Task: estimate the HSE06 result for Os replacing Al in α-Al<sub>2</sub>O<sub>3</sub> (R-3c, rhombohedral) (μ<sub>tot</sub>(q = +2) = 3 μB, μ<sub>tot</sub>(q = +1) = 2 μB) (remark: such barriers missed their lab check, and real ones can be far lower).
Answer: E<sub>b</sub>,p (classical, CC diagram, q = +1 before capture) 0.37 eV and non-radiative hole-capture barrier by Marcus theory, starting from charge state +1 0.35 eV